First-principles data

| formula | case | theory | remark | result |
|---|---|---|---|---|
| amorphous In-Ga-Zn oxide (In:Ga:Zn = 2:3:1) | O atom (bonded to 1 In, 1 Ga and 1 Zn; 2.88 Å from the defect) at an O vacancy holding one H (charge -1; as H on metal; the missing O was bonded to 1 In, 2 Ga and 1 Zn; nearest metals Ga at 1.6 Å, Ga at 1.8 Å, Zn at 2.5 Å, In at 2.8 Å and Ga at 3.3 Å) | DFT-r2SCAN | not checked against measurements; a learned potential made the glass; metals trap two of the electrons, and in HSE06 such forms are almost never as stable as charge +1; without the cell's charged background, about 0.2 eV higher per unit of positive charge; with the core hole its sign may differ | initial-state O 1s core-level binding energy shift relative to the O average in the defect-free film -0.25 eV; initial-state ΔBE(O 1s) vs. the same atom without the defect -0.16 eV |
| amorphous In-Ga-Zn oxide (In:Ga:Zn = 1:4:1) | O atom (bonded to 1 In and 2 Ga; 2.51 Å from the defect) at an O vacancy holding two H (charge +2; as one H on metal and a hydroxyl; the missing O was bonded to 2 Ga and 1 Zn; nearest metals Ga at 1.8 Å, Ga at 1.9 Å, Zn at 2.6 Å, Ga at 2.9 Å and Ga at 3.7 Å) | DFT-r2SCAN | not checked against measurements; a learned potential made the glass; without the cell's charged background, about 0.2 eV higher per unit of positive charge; with the core hole its sign may differ | initial-state O 1s core-level binding energy shift relative to the O average in the defect-free film 0.42 eV; initial-state ΔBE(O 1s) vs. the same atom without the defect 0.53 eV |
| amorphous oxide with a metal composition of In:Ga:Zn = 4:1:1 | O atom (neighbours Ga at 1.90 Å (which has 4 O), In at 2.23 Å (5 O), In at 2.26 Å (6 O), In at 2.28 Å (6 O); 3.59 Å from the defect) at an O vacancy with one H 4.2 Å away (charge -1; as H on metal; the missing O was bonded to 1 In and 2 Ga; the metals nearest to the vacant site are Zn at 1.7 Å, In at 1.8 Å, In at 2.3 Å, In at 2.4 Å and Ga at 3.5 Å) | DFT-r2SCAN | not checked against measurements; a learned potential made the glass; metals trap two of the electrons, and in HSE06 such forms are almost never as stable as charge +1; without the cell's charged background, about 0.2 eV higher per unit of positive charge; with the core hole its sign may differ | initial-state O 1s core-level binding energy shift relative to the O average in the defect-free film -0.21 eV; initial-state ΔBE(O 1s) vs. the same atom without the defect -0.41 eV |
| melt-quenched amorphous InGaZnO4 (quench rate 3 K/ps) | O atom (bonded to 1 In, 1 Ga and 1 Zn; 2.74 Å from the defect) at an O vacancy with one H 2.2 Å away (charge -1; as H on metal; the missing O was bonded to 2 Ga and 1 Zn; the metals nearest to the vacant site are Ga at 1.6 Å, Ga at 1.6 Å, Zn at 2.1 Å, Ga at 3.2 Å and Zn at 3.4 Å) | DFT-r2SCAN | not checked against measurements; a learned potential made the glass; metals trap two of the electrons, and in HSE06 such forms are almost never as stable as charge +1; without the cell's charged background, about 0.2 eV higher per unit of positive charge; with the core hole its sign may differ | initial-state O 1s core-level binding energy shift relative to the O average in the defect-free film -0.42 eV; initial-state ΔBE(O 1s) vs. the same atom without the defect -0.06 eV |
| amorphous oxide with a metal composition of In:Ga:Zn = 3:2:1 | O atom (bonded to 1 In and 2 Ga; 2.73 Å from the defect) at an O vacancy (charge +2; the missing O was bonded to 2 In, 1 Ga and 1 Zn; nearest metals In at 2.5 Å, Zn at 2.5 Å, In at 2.6 Å, Ga at 3.1 Å and Ga at 3.1 Å) | DFT-r2SCAN | not checked against measurements; a learned potential made the glass; without the cell's charged background, about 0.2 eV higher per unit of positive charge; with the core hole its sign may differ | initial-state O 1s core-level binding energy shift relative to the O average in the defect-free film 0.17 eV; initial-state ΔBE(O 1s) vs. the same atom without the defect 0.33 eV |
| amorphous oxide with a metal composition of In:Ga:Zn = 1:1:2 | O atom (bonded to 2 In and 1 Ga; 3.97 Å from the defect) at interstitial H (charge +1; as a hydroxyl; nearest metals Zn at 2.3 Å, Zn at 2.4 Å, Ga at 2.8 Å, Zn at 3.1 Å and Ga at 3.2 Å) | DFT-r2SCAN | not checked against measurements; a learned potential made the glass; without the cell's charged background, about 0.2 eV higher per unit of positive charge; with the core hole its sign may differ | initial-state O 1s core-level binding energy shift relative to the O average in the defect-free film 0.07 eV; initial-state ΔBE(O 1s) vs. the same atom without the defect -0.03 eV |
| amorphous In-Zn oxide (In:Zn = 5:1) | O atom (bonded to 4 In; 3.45 Å from the defect) at interstitial H (charge -1; as a hydroxyl; nearest metals Zn at 2.5 Å, In at 2.6 Å, In at 2.6 Å, In at 2.7 Å and In at 3.1 Å) | DFT-r2SCAN | not checked against measurements; a learned potential made the glass; it may ionize in a larger cell; metals trap two of the electrons, and in HSE06 such forms are almost never as stable as charge +1; includes a lasting rearrangement of the glass; without the cell's charged background, about 0.2 eV higher per unit of positive charge; with the core hole its sign may differ | initial-state O 1s core-level binding energy shift relative to the O average in the defect-free film 0.29 eV; initial-state ΔBE(O 1s) vs. the same atom without the defect -0.04 eV |
| amorphous In-Ga-O with In:Ga = 1:5 | O atom (bonded to 3 Ga; 2.72 Å from the defect) at interstitial H (charge +1; as a hydroxyl; nearest metals Ga at 2.4 Å, Ga at 2.5 Å, Ga at 2.6 Å, In at 2.8 Å and Ga at 2.8 Å) | DFT-r2SCAN | not checked against measurements; a learned potential made the glass; without the cell's charged background, about 0.2 eV higher per unit of positive charge; with the core hole its sign may differ | initial-state O 1s core-level binding energy shift relative to the O average in the defect-free film 0.85 eV; initial-state ΔBE(O 1s) vs. the same atom without the defect 0.39 eV |
| amorphous oxide with a metal composition of In:Ga:Zn = 3:1:1 | O atom (bonded to 2 In and 1 Zn; 3.23 Å from the defect) at an O vacancy holding one H (charge +1; as H on metal; the missing O was bonded to 2 In and 1 Ga; nearest metals Ga at 1.8 Å, In at 2.1 Å, In at 2.6 Å, In at 3.2 Å and In at 3.7 Å) | DFT-r2SCAN | not checked against measurements; a learned potential made the glass; without the cell's charged background, about 0.2 eV higher per unit of positive charge; with the core hole its sign may differ | initial-state O 1s core-level binding energy shift relative to the O average in the defect-free film -0.16 eV; initial-state ΔBE(O 1s) vs. the same atom without the defect 0.18 eV |
| amorphous oxide with a metal composition of In:Ga:Zn = 2:1:3 | O atom (bonded to 2 In and 2 Zn; to 2 In and 1 Zn without the defect; 3.45 Å from the defect) at interstitial H (charge -1; as H on metal; nearest metals Ga at 1.6 Å, In at 2.1 Å, In at 2.9 Å, Zn at 3.4 Å and Ga at 3.7 Å) | DFT-r2SCAN | not checked against measurements; a learned potential made the glass; usually not the lowest form at this charge; includes a lasting rearrangement of the glass; without the cell's charged background, about 0.2 eV higher per unit of positive charge; with the core hole its sign may differ | initial-state O 1s core-level binding energy shift relative to the O average in the defect-free film 0.57 eV; initial-state ΔBE(O 1s) vs. the same atom without the defect 0.32 eV |
| amorphous Ga-Zn-O with Ga:Zn = 2:1 | O atom (bonded to 2 Ga and 1 Zn; 3.93 Å from the defect) at interstitial H (charge +1; as a hydroxyl; nearest metals Ga at 2.2 Å, Ga at 2.4 Å, Ga at 2.6 Å, Ga at 3.1 Å and Zn at 3.3 Å) | DFT-r2SCAN | not checked against measurements; a learned potential made the glass; without the cell's charged background, about 0.2 eV higher per unit of positive charge; with the core hole its sign may differ | initial-state O 1s core-level binding energy shift relative to the O average in the defect-free film -0.23 eV; initial-state ΔBE(O 1s) vs. the same atom without the defect 0.06 eV |
| amorphous oxide with a metal composition of In:Ga:Zn = 1:2:1 | O atom (bonded to 3 Ga; 3.51 Å from the defect) at interstitial H (charge -1; as a hydroxyl; nearest metals Zn at 2.5 Å, Zn at 2.5 Å, Ga at 2.6 Å, Ga at 2.6 Å and Ga at 2.9 Å) | DFT-r2SCAN | not checked against measurements; a learned potential made the glass; metals trap two of the electrons, and in HSE06 such forms are almost never as stable as charge +1; includes a lasting rearrangement of the glass; without the cell's charged background, about 0.2 eV higher per unit of positive charge; with the core hole its sign may differ | initial-state O 1s core-level binding energy shift relative to the O average in the defect-free film 0.34 eV; initial-state ΔBE(O 1s) vs. the same atom without the defect 0.48 eV |
| amorphous In-Ga oxide (In:Ga = 1:1) | O atom (neighbours Ga at 1.87 Å (which has 5 O), In at 2.13 Å (6 O), In at 2.20 Å (6 O), In at 2.31 Å (6 O)), defect-free, quenched sample 7 | DFT-r2SCAN | not checked against measurements; a learned potential made the glass | initial-state O 1s core-level binding energy shift relative to the O average in the defect-free film -0.03 eV |
| amorphous Ga-Zn-O with Ga:Zn = 1:1 | O atom (bonded to 1 Ga and 2 Zn; 3.38 Å from the defect) at interstitial H (charge -1; as a hydroxyl; nearest metals Zn at 2.2 Å, Zn at 2.4 Å, Ga at 2.5 Å, Ga at 3.0 Å and Ga at 3.0 Å) | DFT-r2SCAN | not checked against measurements; a learned potential made the glass; metals trap two of the electrons; includes a lasting rearrangement of the glass; without the cell's charged background, about 0.2 eV higher per unit of positive charge; with the core hole its sign may differ | initial-state O 1s core-level binding energy shift relative to the O average in the defect-free film 0.00 eV; initial-state ΔBE(O 1s) vs. the same atom without the defect -0.14 eV |
| amorphous oxide with a metal composition of In:Ga:Zn = 2:1:1 | O atom (bonded to 2 In, 1 Ga and 1 Zn; 2.89 Å from the defect) at an O vacancy holding one H (charge -1; as H on metal; the missing O was bonded to 3 In and 1 Zn; nearest metals In at 1.8 Å, In at 2.1 Å, Zn at 2.2 Å, In at 2.3 Å and Ga at 3.2 Å) | DFT-r2SCAN | not checked against measurements; a learned potential made the glass; it may ionize in a larger cell; metals trap two of the electrons, and in HSE06 such forms are almost never as stable as charge +1; without the cell's charged background, about 0.2 eV higher per unit of positive charge; with the core hole its sign may differ | initial-state O 1s core-level binding energy shift relative to the O average in the defect-free film -0.20 eV; initial-state ΔBE(O 1s) vs. the same atom without the defect -0.03 eV |
| amorphous In-Ga oxide (In:Ga = 1:2) | O atom (neighbours In at 2.11 Å (which has 5 O), Ga at 2.14 Å (5 O), In at 2.18 Å (6 O), In at 2.19 Å (5 O)), defect-free, quenched sample 5 | DFT-r2SCAN | not checked against measurements; a learned potential made the glass | initial-state O 1s core-level binding energy shift relative to the O average in the defect-free film 0.22 eV |
| amorphous In-Ga-Zn oxide (In:Ga:Zn = 1:3:2) | O atom (bonded to 2 Ga and 1 Zn; 3.49 Å from the defect) at interstitial H (charge +1; as a hydroxyl; nearest metals Ga at 2.4 Å, Zn at 2.6 Å, Ga at 2.7 Å, Ga at 2.9 Å and Zn at 3.0 Å) | DFT-r2SCAN | not checked against measurements; a learned potential made the glass; without the cell's charged background, about 0.2 eV higher per unit of positive charge; with the core hole its sign may differ | initial-state O 1s core-level binding energy shift relative to the O average in the defect-free film 0.27 eV; initial-state ΔBE(O 1s) vs. the same atom without the defect 0.07 eV |
| amorphous In2O3 | O atom (bonded to 4 In; 3.19 Å from the defect) at interstitial H (charge -1; as a hydroxyl; nearest metals In at 2.5 Å, In at 2.6 Å, In at 2.7 Å, In at 2.8 Å and In at 2.9 Å) | DFT-r2SCAN | not checked against measurements; a learned potential made the glass; it may ionize in a larger cell; metals trap two of the electrons, and in HSE06 such forms are almost never as stable as charge +1; includes a lasting rearrangement of the glass; without the cell's charged background, about 0.2 eV higher per unit of positive charge; with the core hole its sign may differ | initial-state O 1s core-level binding energy shift relative to the O average in the defect-free film 0.65 eV; initial-state ΔBE(O 1s) vs. the same atom without the defect -0.03 eV |
| amorphous oxide with a metal composition of In:Ga:Zn = 1:3:6 | O atom (bonded to 1 Ga and 3 Zn; 3.91 Å from the defect) at interstitial H (charge +1; as a hydroxyl; nearest metals Ga at 2.4 Å, Ga at 2.5 Å, Zn at 2.8 Å, In at 3.4 Å and Zn at 3.5 Å) | DFT-r2SCAN | not checked against measurements; a learned potential made the glass; without the cell's charged background, about 0.2 eV higher per unit of positive charge; with the core hole its sign may differ | initial-state O 1s core-level binding energy shift relative to the O average in the defect-free film 0.64 eV; initial-state ΔBE(O 1s) vs. the same atom without the defect 0.25 eV |
| amorphous Ga2O3 | O atom (bonded to 3 Ga; 3.53 Å from the defect) at interstitial H (charge +1; as a hydroxyl; nearest metals Ga at 2.3 Å, Ga at 2.3 Å, Ga at 2.5 Å, Ga at 2.5 Å and Ga at 3.1 Å) | DFT-r2SCAN | not checked against measurements; a learned potential made the glass; without the cell's charged background, about 0.2 eV higher per unit of positive charge; with the core hole its sign may differ | initial-state O 1s core-level binding energy shift relative to the O average in the defect-free film -0.04 eV; initial-state ΔBE(O 1s) vs. the same atom without the defect 0.06 eV |
| amorphous In-Ga-O with In:Ga = 2:1 | O atom (bonded to 3 In and 1 Ga; 2.77 Å from the defect) at interstitial H (charge -1; as a hydroxyl; nearest metals In at 2.5 Å, Ga at 2.7 Å, In at 2.8 Å, In at 2.8 Å and Ga at 2.9 Å) | DFT-r2SCAN | not checked against measurements; a learned potential made the glass; it may ionize in a larger cell; metals trap two of the electrons, and in HSE06 such forms are almost never as stable as charge +1; includes a lasting rearrangement of the glass; without the cell's charged background, about 0.2 eV higher per unit of positive charge; with the core hole its sign may differ | initial-state O 1s core-level binding energy shift relative to the O average in the defect-free film 0.08 eV; initial-state ΔBE(O 1s) vs. the same atom without the defect -0.28 eV |
| amorphous oxide with a metal composition of In:Ga:Zn = 5:1:6 | O atom (of a hydroxyl; neighbours Zn at 1.94 Å (which has 4 O), Zn at 1.95 Å (3 O); H at 0.976 Å; 0.98 Å from the defect) at interstitial H (charge -1; as a hydroxyl; nearest metals Zn at 2.5 Å, Zn at 2.6 Å, Ga at 2.6 Å, Zn at 2.7 Å and Zn at 3.0 Å) | DFT-r2SCAN | not checked against measurements; a learned potential made the glass; it may ionize in a larger cell; metals trap two of the electrons, and in HSE06 such forms are almost never as stable as charge +1; includes a lasting rearrangement of the glass; without the cell's charged background, about 0.2 eV higher per unit of positive charge; with the core hole its sign may differ | initial-state O 1s core-level binding energy shift relative to the O average in the defect-free film -0.27 eV; initial-state ΔBE(O 1s) vs. the same atom without the defect -0.39 eV |
| amorphous In-Zn oxide (In:Zn = 2:1) | O atom (bonded to 3 In and 1 Zn; 3.65 Å from the defect) (the higher in shift of 2 such) at interstitial H (charge -1; as a hydroxyl; nearest metals Zn at 2.5 Å, In at 2.5 Å, Zn at 2.5 Å, In at 2.9 Å and Zn at 3.1 Å) | DFT-r2SCAN | not checked against measurements; a learned potential made the glass; it may ionize in a larger cell; metals trap two of the electrons, and in HSE06 such forms are almost never as stable as charge +1; without the cell's charged background, about 0.2 eV higher per unit of positive charge; with the core hole its sign may differ | initial-state O 1s core-level binding energy shift relative to the O average in the defect-free film 0.15 eV; initial-state ΔBE(O 1s) vs. the same atom without the defect 0.55 eV |
| amorphous Ga-Zn-O with Ga:Zn = 5:1 | O atom (bonded to 2 Ga and 1 Zn; 2.70 Å from the defect) at interstitial H (charge -1; as H on metal; nearest metals Ga at 1.5 Å, Zn at 2.0 Å, Ga at 3.0 Å, Ga at 3.3 Å and Ga at 3.3 Å) | DFT-r2SCAN | not checked against measurements; a learned potential made the glass; usually not the lowest form at this charge; includes a lasting rearrangement of the glass; without the cell's charged background, about 0.2 eV higher per unit of positive charge; with the core hole its sign may differ | initial-state O 1s core-level binding energy shift relative to the O average in the defect-free film -0.21 eV; initial-state ΔBE(O 1s) vs. the same atom without the defect -0.13 eV |
| amorphous In-Zn-O with In:Zn = 1:2 | O vacancy holding two H (charge +2) | DFT-r2SCAN | not checked against measurements; a learned potential made the glass; without the cell's charged background, about 0.2 eV higher per unit of positive charge; with the core hole its sign may differ | initial-state O 1s BE shift (avg. over non-OH O within 4 Å of the defect vs. same atoms without it, avg. of 7 sites) 0.14 eV; O 1s core-level shift ΔE_B in the initial-state approximation, averaged over O within 4 Å of the defect excluding hydroxyl groups and referenced to those atoms without the defect (lowest value among 7 sites) 0.09 eV; initial-state O 1s BE shift (avg. over non-OH O within 4 Å of the defect vs. same atoms without it, max. of 7 sites) 0.18 eV |
| amorphous In-Zn-O with In:Zn = 1:5 | O atom (bonded to 4 Zn; 3.48 Å from the defect) at interstitial H (charge -1; as a hydroxyl; nearest metals Zn at 2.4 Å, Zn at 2.5 Å, Zn at 2.7 Å, Zn at 2.8 Å and Zn at 2.8 Å) | DFT-r2SCAN | not checked against measurements; a learned potential made the glass; it may ionize in a larger cell; metals trap two of the electrons, and in HSE06 such forms are almost never as stable as charge +1; without the cell's charged background, about 0.2 eV higher per unit of positive charge; with the core hole its sign may differ | initial-state O 1s core-level binding energy shift relative to the O average in the defect-free film 0.02 eV; initial-state ΔBE(O 1s) vs. the same atom without the defect -0.01 eV |
| amorphous In-Ga-O with In:Ga = 3:1 | O atom (bonded to 2 In and 1 Ga; 3.60 Å from the defect) at interstitial H (charge -1; as a hydroxyl; nearest metals Ga at 2.7 Å, Ga at 2.7 Å, In at 2.8 Å, In at 2.8 Å and Ga at 3.2 Å) | DFT-r2SCAN | not checked against measurements; a learned potential made the glass; metals trap two of the electrons, and in HSE06 such forms are almost never as stable as charge +1; includes a lasting rearrangement of the glass; without the cell's charged background, about 0.2 eV higher per unit of positive charge; with the core hole its sign may differ | initial-state O 1s core-level binding energy shift relative to the O average in the defect-free film 0.01 eV; initial-state ΔBE(O 1s) vs. the same atom without the defect 0.10 eV |
| amorphous Ga-Zn-O with Ga:Zn = 1:2 | O atom (bonded to 2 Ga and 1 Zn; to 3 Ga and 1 Zn without the defect; 1.68 Å from the defect) at interstitial H (charge -1; as a hydroxyl; nearest metals Zn at 2.5 Å, Ga at 2.5 Å, Zn at 2.6 Å, Ga at 2.7 Å and Zn at 2.8 Å) | DFT-r2SCAN | not checked against measurements; a learned potential made the glass; it may ionize in a larger cell; metals trap two of the electrons, and in HSE06 such forms are almost never as stable as charge +1; without the cell's charged background, about 0.2 eV higher per unit of positive charge; with the core hole its sign may differ | initial-state O 1s core-level binding energy shift relative to the O average in the defect-free film 0.11 eV; initial-state ΔBE(O 1s) vs. the same atom without the defect -0.68 eV |
| amorphous oxide with a metal composition of In:Ga:Zn = 3:1:2 | O atom (neighbours Ga at 1.94 Å (which has 4 O), In at 2.22 Å (5 O), In at 2.22 Å (5 O), In at 2.30 Å (6 O); 1.67 Å from the defect) at an O vacancy (charge +2; the missing O was bonded to 2 In, 1 Ga and 1 Zn; nearest metals In at 2.0 Å, Ga at 2.1 Å, In at 2.6 Å, Zn at 2.8 Å and Zn at 3.2 Å) | DFT-r2SCAN | not checked against measurements; a learned potential made the glass; includes a lasting rearrangement of the glass; without the cell's charged background, about 0.2 eV higher per unit of positive charge; with the core hole its sign may differ | initial-state O 1s core-level binding energy shift relative to the O average in the defect-free film 0.86 eV; initial-state ΔBE(O 1s) vs. the same atom without the defect 1.21 eV |